Calculated properties

## amorphous SiO2 with 4.1 Si-CH3 groups/nm², surface C atom (bonded to 3 H, and to C of the adsorbate; 1.6 Å above the adsorbate-free surface's top heavy atom) beside reacted EtCOOH (turned into C4H9O2 (with CH3 from the slab, on Si)), surface coverage 0.69 nm⁻²
PBEsol ΔSCF on r2SCAN+rVV10 geometries results
remark: its lab check passed, but had no case like this; one small patch, and a learned potential made the glass; other products may be lower
core-level C 1s binding energy (from the vacuum level of the adsorbate-free surface, calibrated to one measured line): 289.90 eV

## α-Ge, substitutional nitrogen, at the measured lattice, charge 0, spin 1/2, about C3v symmetry, nucleus: Ge with 4 Ge at 2.45 to 2.48 Å, 4.21 Å from the atom with the most spin, mean of 3 alike
hybrid DFT (HSE06) results
remark: probably depends on the cell's size; sensitive to the k-mesh; rough, as it's sensitive to the k-mesh; the isotropic part lacks core polarization
principal ⁷³Ge hyperfine value (smallest in size): -2.70 MHz
principal ⁷³Ge hyperfine value (middle in size): -2.83 MHz
principal ⁷³Ge hyperfine value (largest in size): -4.29 MHz

## IrH(PF3)4 adsorbed on IrAl(110) exposing both Al and Ir atoms
rev-vdW-DF2 results
remark: this method missed its lab check on binding energies
harmonic free energy of adsorption at 10 Pa (200 °C): 0.82 eV
harmonic free energy of adsorption at 10 Pa (300 °C): 1.10 eV
harmonic free energy of adsorption at 10 Pa (400 °C): 1.37 eV

## hydroxylated bixbyite Y2O3(111) with a bridging OH coverage of 3.1 per nm², in which 1.0 OH per nm² have been replaced by Cl, reaction OH(surface) + HCl(g) → Cl(surface) + H2O(g), 1.94 nm² surface cell
RPBE//r2SCAN+rVV10 results
remark: not checked against measurements
mean reaction energy (from zero up to this coverage): -0.91 eV
mean reaction energy (from 0.5 per nm² up to this coverage): -0.90 eV

## a free-standing (011) film of 8 cation layers cut from monoclinic (P21/c) Hf0.5Zr0.5O2, Hf and Zr in alternate planes, with 4 H2O taken up on each face per 38 Å² cell
r2SCAN+rVV10 results
remark: not checked against measurements; some molecules are loosely bound and turn easily; sensitive to the arrangement of H
spacing between cation layers 1 and 2 (counted from the face with the higher vacuum level): 1.582 Å
spacing between cation layers 2 and 3 (counted from the face with the higher vacuum level): 2.125 Å
spacing between cation layers 3 and 4 (counted from the face with the higher vacuum level): 1.564 Å
spacing between cation layers 4 and 5 (counted from the face with the higher vacuum level): 2.135 Å
spacing between cation layers 5 and 6 (counted from the face with the higher vacuum level): 1.565 Å
spacing between cation layers 6 and 7 (counted from the face with the higher vacuum level): 2.122 Å

## amorphous phase of In-Ga-Zn-O with 1:3:2 cation stoichiometry, O atom (neighbours Ga at 1.83 Å (which has 3 O), Ga at 1.83 Å (4 O), In at 2.19 Å (5 O); 3.41 Å from the defect) at an O vacancy holding one H (charge 0; as H on metal; the missing O was bonded to 1 In and 2 Ga; nearest metals Ga at 1.6 Å, Ga at 1.9 Å, In at 2.5 Å, Zn at 3.3 Å and In at 3.5 Å)
LAK on r2SCAN geometries results
remark: not checked against measurements; a learned potential made the glass; it may ionize in a larger cell; this form is never the stable one in HSE06
isotropic ¹⁷O hyperfine coupling: -48.7 MHz
principal ¹⁷O hyperfine value (smallest in size): -38.2 MHz
principal ¹⁷O hyperfine value (middle in size): -38.5 MHz
principal ¹⁷O hyperfine value (largest in size): -69.4 MHz

## pristine Cu(100), HfCl4 adsorbed, 1.01 nm² supercell
r2SCAN+rVV10 results
shortest distance from the molecule's Hf to the surface's Cu: 2.42 Å
shortest distance from the molecule's Cl to the surface's Cu: 2.42 Å
elongation of the molecule's most stretched Hf-Cl bond on adsorption: 7 %
net Bader charge of the adsorbed molecule: -0.44 e

## low-density amorphous InGaZnO4 (5.53 g/cm³), O atom (bonded to 2 In and 1 Ga; 2.38 Å from the defect) at an O vacancy (charge 0; the missing O was bonded to 1 In, 2 Ga and 1 Zn; nearest metals Zn at 1.5 Å, Ga at 1.7 Å, Ga at 2.3 Å, In at 2.4 Å and Ga at 3.7 Å)
LAK on r2SCAN geometries results
remark: such values missed their lab check; a learned potential made the glass
quadrupole coupling C_Q of ¹⁷O: 5.50 MHz

## Sc-doped polar orthorhombic Hf0.5Zr0.5O2 (Pca2₁) with Sc on 12.5% of cation sites and charge-compensating vacancies on 3.12% of O sites, σ = 0, single SQS configuration, Hf14Zr14Sc4O62
DFT-PBEsol results
mean static permittivity (at fixed strain): 29.1
static permittivity along the long axis a (at fixed strain): 21.5
static permittivity along b (at fixed strain): 26.7
static permittivity along the polar axis c (at fixed strain): 39.2

## non-polar orthorhombic (Pbcn) HfO2, clamped to the polar phase's (001) plane at +1% biaxial strain, in its own lowest orientation
r2SCAN+rVV10 results
remark: not checked against measurements
energy relative to the polar Pca21 film: 103.7 meV per formula unit

## Zr at an W site in a-WN, average over sites
DFT (r2SCAN) results
remark: a learned potential made the glass
Bader charge of Zr: 1.98 e
Bader volume of Zr: 11.6 Å³
magnetic moment of Zr: 0.0 μB
distance from Zr to its nearest atom: 2.14 Å

## vapor-phase ligand metathesis of Pt(CH3)2(CO)2 with Si2H6 giving PtH(CH3)(CO)2 and CH3SiH2SiH3
CCSD(T)//ωB97X-D3(BJ) results
remark: not checked against measurements
reaction enthalpy at 298 K: -34.3 kJ/mol

## substitutional Pt at a site 2.1 Å below the Ru(0001) surface
rev-vdW-DF2 results
remark: this method missed its lab check on pure metals
substitution energy (Pt taken from solid Pt, Ru returned to solid Ru): 0.27 eV
segregation energy (from the like site 4.2 Å deep, negative if this site is favored): 0.34 eV

## Ta in Im-3m, randomly placed interstitial C atoms, 6.0 per 100 lattice sites
LDA on PBEsol geometries results
density of states at the Fermi level: 1.1 states/(eV atom)

## gaseous GaH(OH), name: hydrido(hydroxo)gallium
binary-encounter-Bethe (BEB) theory on Hartree-Fock orbitals with an ωB97M-V threshold results
remark: not checked against measurements
total electron-impact ionization cross section at 70 eV: 5.23 Å²
total electron-impact ionization cross section at 100 eV: 5.19 Å²
total electron-impact ionization cross section at 200 eV: 4.37 Å²
total electron-impact ionization cross section at 500 eV: 2.81 Å²
total electron-impact ionization cross section at 1000 eV: 1.81 Å²

## diamond cubic Si, ruthenium interstitial, charge -1, spin 1/2, about D2d symmetry, nucleus: Si with 4 Si at 2.35 to 2.36 Å, 4.51 Å from the atom with the most spin, mean of 8 alike
DD-PBE0 on HSE06 geometries results
remark: the isotropic part lacks core polarization
isotropic ²⁹Si hyperfine coupling a: -17.4 MHz
axial ²⁹Si hyperfine coupling b (A∥ = a + 2b): -1.42 MHz

## gaseous GeH2(vinyl), name: dihydrido(vinyl)germanium
ωB97X-D3(BJ) results
zero-point energy: 1.541 eV
lowest harmonic wavenumber: 173 cm-1
highest harmonic wavenumber: 3224 cm-1

## pseudomorphic Os on bare cubic TaN(100)
r2SCAN+rVV10 results
biaxial misfit strain (positive if stretched) (against bcc (100) at the same volume per atom): 2.4 %

## zincblende Ge0.5Si0.5, beryllium dopant on a silicon site, each chemical potential set to the energy per atom of the pure element
hybrid DFT (HSE06) results
remark: not checked against measurements
formation energy with Fermi level in mid gap: 1.04 eV
most stable charge with Fermi level in mid gap: -2 e
formation energy with Fermi level at valence band top (charge -1): 1.70 eV
formation energy with Fermi level at valence band top (charge -2): 2.14 eV

## pair of neutral Be and V atoms in vacuum, lowest state identified, spin-unrestricted SCF
scalar-relativistic r2SCAN results
expectation value of S² (0.7 Å apart): 0.76
expectation value of S² (0.8 Å apart): 0.76
expectation value of S² (0.9 Å apart): 0.76
expectation value of S² (1 Å apart): 0.78
expectation value of S² (1.1 Å apart): 0.80
expectation value of S² (1.2 Å apart): 0.83

## an extra Li atom in amorphous In2O3, charge +1, mean over cells
DFT (r2SCAN) results
remark: not checked against measurements; a learned potential made the glass
barrier to migrate 10 Å from its lowest site: 1.40 eV

## amorphous phase of In-Ga-Zn-O with 2:1:2 cation stoichiometry, In atom (with a share of the trapped electrons; neighbours O at 2.16, 2.18, 2.35, 2.46 and 2.47 Å; nearest metal In at 2.81 Å; 4.37 Å from the defect) at interstitial H (charge -1; as a hydroxyl; nearest metals Ga at 2.3 Å, In at 2.4 Å, Zn at 2.7 Å, In at 2.7 Å and Zn at 2.8 Å)
HSE06 on r2SCAN geometries results
remark: such values missed their lab check, which had only other elements; a learned potential made the glass; it may ionize in a larger cell; metals trap two of the electrons, and in HSE06 such forms are almost never as stable as charge +1
quadrupole coupling C_Q of ¹¹⁵In: -363 MHz
field-gradient asymmetry η: 0.47

## amorphous phase of In-Ga-Zn-O with 2:2:1 cation stoichiometry, O atom (of a hydroxyl; neighbours Ga at 1.83 Å (which has 4 O), In at 2.18 Å (5 O); H at 0.986 Å; 0.99 Å from the defect) at interstitial H (charge +1; as a hydroxyl; nearest metals Ga at 2.3 Å, Ga at 2.5 Å, Zn at 2.6 Å, In at 2.7 Å and Zn at 3.2 Å)
DFT (r2SCAN) results
remark: not checked against measurements; a learned potential made the glass; without the cell's charged background, about 0.2 eV higher per unit of positive charge; with the core hole its sign may differ
initial-state O 1s binding-energy shift (relative to its element's mean in the defect-free film): 0.66 eV
initial-state O 1s binding-energy shift (relative to the same atom without the defect): 0.79 eV

## Ir(hfac)(CO)2 adsorbed on Ir(211), hfac: hexafluoroacetylacetonate
detailed balance with unit sticking on r2SCAN+rVV10//rev-vdW-DF2 results
remark: the same calculation in rev-vdW-DF2 missed its lab check on binding energies; some starts fell apart, so it may be short-lived
log10 of the desorption rate constant in s⁻¹ (200 °C): -35.1
log10 of the desorption rate constant in s⁻¹ (300 °C): -25.8
log10 of the desorption rate constant in s⁻¹ (400 °C): -19.3

## a-Ta2O5 (4.7 OH/nm²), reaction C6H6N* + H2O → aniline + OH* at a full inhibitor layer of aniline (bound by aniline + OH* → C6H6N* + H2O; 3.9 per nm²), 1.27 nm² supercell
rev-vdW-DF2//r2SCAN+rVV10 results
remark: r2SCAN+rVV10 missed its lab check on layers' densities and losses; one patch of a glass that a learned potential made; the slab has a lower form
activation barrier (from the adsorbed state): 0.57 eV
transition-state energy (relative to the separated reactants): -0.22 eV
reaction energy (from the separated reactants to the adsorbed products): -1.19 eV
reaction energy (from the separated reactants to the separated products): 0.02 eV
desorption energy of the gaseous product: 1.21 eV

## CoSi2 in No. 225, freestanding (111) thin film (t = 0.61 nm), atomic layers: 6, termination: Si on Co (both surfaces), as-cut outer layer spacing: 0.77 Å, adsorbate: H (ordered, top surface), coverage: 8.2 atoms/nm², temperature: 300 K, current direction: [1-21]
DFT (r2SCAN) results
remark: not checked against measurements
ballistic conductance per width (Fermi level shifted by -0.2 eV): 5.69 G₀/nm
ballistic conductance per width (Fermi level shifted by -0.1 eV): 5.01 G₀/nm
ballistic conductance per width (Fermi level shifted by +0.1 eV): 3.68 G₀/nm
ballistic conductance per width (Fermi level shifted by +0.2 eV): 3.75 G₀/nm

## indium atom replacing selenium in a free-standing 2H-WSe2 monolayer
rev-vdW-DF2 results
most stable charge with Fermi level in mid gap: 0.00 e

## O vacancy near the interface between amorphous SiO2 and monolayer MoS2, SiO2 on top, 2.5 Å into the amorphous SiO2 from interface 1, total charge 0, reaction: among the atoms of Si-Si + a free H atom, a step that breaks S-H and Si-Si and forms Si-O and Si-H
r2SCAN+rVV10 results
remark: one path at one site in one model; a more direct path may be much lower; the start was held apart, and is no minimum; may include a change elsewhere in the stack; more than one step, with one saddle converged; the path dips below its end; only H's modes are counted; not checked against measurements
zero-point correction to the forward barrier (with hydrogen): -0.118 eV
zero-point correction to the forward barrier (with deuterium): -0.084 eV
zero-point correction to the reverse barrier (with hydrogen): -0.157 eV
zero-point correction to the reverse barrier (with deuterium): -0.111 eV
zero-point correction to the reaction energy (with hydrogen): 0.039 eV
zero-point correction to the reaction energy (with deuterium): 0.028 eV

## dissociation of gaseous TeO2(OH) into TeO2 and OH
ωB97M-V//ωB97X-D3(BJ) results
remark: not checked against measurements
bond dissociation energy at 0 K: 1.67 eV

## pristine Mo(110), reaction Mo(cht)(CO)3 → Mo(cht)(CO)3* (between the inhibitors; Mo(cht)(CO)3 = tricarbonyl(cycloheptatriene)molybdenum) at a full inhibitor layer of (dimethylamino)trimethylsilane (bound by SiMe3(NMe2) → SiC5H14N* + ½ H2; 2.0 per nm²), cell footprint 1.54 nm², gas pressure set to 10 Pa
transition-state theory on r2SCAN+rVV10 results
remark: not checked against measurements; from a constrained structure, not a true saddle; the inhibitors move aside, over an unknown barrier; the top may be a constrained point on the way into the layer; with estimated vibrations
Arrhenius activation energy of the reaction from the adsorbed state (250 °C): 0.17 eV
log10 of the prefactor of the reaction from the adsorbed state in s⁻¹ (250 °C): 10.1
log10 of the rate constant of the reaction from the adsorbed state in s⁻¹ (250 °C): 8.4
log10 of the reverse rate constant in s⁻¹ (250 °C): -30.3
log10 of the reaction probability per collision (250 °C): -4.9

## GaN (0001) face bearing NH3 on one in four first-layer Ga atoms and NH2 on all the others, once F has displaced 1.0 NH2/nm², 1.05 nm² surface cell
r2SCAN+rVV10 results
remark: the polar slab has an unscreened field
mean Bader charge (added F bonded to 1 Ga): -0.80 e
mean F-Ga bond length (added F bonded to 1 Ga): 1.851 Å

## Ge–Si bond oxidation in Ge(SiH3)2(OH)-SiH3 (SiGe cluster model) by aqueous H2O2, with 3 extra water molecules treated explicitly, 1 mol L⁻¹ etchant, oxidation via a multistep mechanism
PBE0-D3(BJ)/SMD//B3LYP-D4 results
remark: this method missed its lab check
Gibbs energy of the product complex relative to the separated reactants (25 °C): -405.3 kJ/mol